formula	functional	remark	result
Ir (111) on a CaTiO₃ (100) substrate	r2SCAN+rVV10	this method failed a lab check: a work of adhesion's change between two substrates	work of separation 1.07 J/m²; work of adhesion (limited to the metal's work of cohesion) 1.07 J/m²; Young contact angle θY 129 deg
MgCl₂ (0001) [P-3m1] on top of BaHI (001) [P4/nmm]	r2SCAN+rVV10	-	work of separation 0.141 J/m²; minimum interfacial distance 3.61 Å; interface dipole Δ -0.257 eV
BeO (10-10) [P6₃mc] on top of Mg₃Sb₂ (10-11) [P-3m1]	r2SCAN+rVV10	-	work of separation 0.787 J/m²; minimum interfacial distance 2.06 Å; interface dipole Δ -0.155 eV
SrS (100) [Fm-3m] on top of SrZrO₃ (100) [Pm-3m], coincidence cell 3	r2SCAN+rVV10	-	work of separation 0.821 J/m²; minimum interfacial distance 2.55 Å; interface dipole Δ -0.232 eV
Li₂S (111) [Fm-3m] on top of SnSe (100) [Pnma]	r2SCAN+rVV10	-	work of separation 0.333 J/m²; minimum interfacial distance 2.87 Å; interface dipole Δ -0.481 eV
I-42d ZnGeP2(100) on Cmcm Ta3N5(110)	r2SCAN+rVV10	-	work of separation 1.06 J/m²; minimum interfacial distance 1.85 Å; interface dipole Δ 0.209 eV
ZrSe₂ (0001) [P-3m1] on top of BN (110) [F-43m]	r2SCAN+rVV10	-	work of separation 0.315 J/m²; minimum interfacial distance 3.28 Å; interface dipole Δ 0.127 eV
Fe₄N (100) [Pm-3m] on top of CuAlTe₂ (001) [I-42d]	r2SCAN+rVV10	this method failed a lab check: work of separation	work of separation 2.42 J/m²
GaAs (110) [F-43m] on top of PbTe (110) [Fm-3m]	r2SCAN+rVV10	-	work of separation 0.424 J/m²; minimum interfacial distance 2.64 Å; interface dipole Δ 0.507 eV
CaS (100) [Fm-3m] on top of SrZrO₃ (100) [Pm-3m], coincidence cell 3	r2SCAN+rVV10	-	work of separation 0.936 J/m²; minimum interfacial distance 2.35 Å; interface dipole Δ 0.247 eV
Mo₂N (001) [I4₁/amd] on top of BaSnO₃ (100) [Pm-3m]	r2SCAN+rVV10	this method failed a lab check: work of separation	work of separation 3.24 J/m²
Cmce Ba5Sb4(001) on P4/nmm BaHBr(001)	r2SCAN+rVV10	-	work of separation 0.325 J/m²; minimum interfacial distance 3.28 Å; interface dipole Δ -0.393 eV
MoB (001) [I4₁/amd] on top of TiN (100) [Fm-3m]	r2SCAN+rVV10	-	work of separation 3.43 J/m²; minimum interfacial distance 2.16 Å; contact potential difference 1.98 eV
P42/mnm MgF2(100) on I41/amd ScPO4(110), fit 2	r2SCAN+rVV10	-	work of separation 1.66 J/m²; minimum interfacial distance 1.95 Å; interface dipole Δ 0.888 eV
Fm-3m NaCl(100) on F-43m CuBr(110), fit 2	r2SCAN+rVV10	-	work of separation 0.186 J/m²; minimum interfacial distance 2.33 Å; interface dipole Δ -0.857 eV
MgBr₂ (0001) [P-3m1] on top of CeO₂ (111) [Fm-3m]	r2SCAN+rVV10	-	work of separation 0.339 J/m²; minimum interfacial distance 3.48 Å; interface dipole Δ -0.469 eV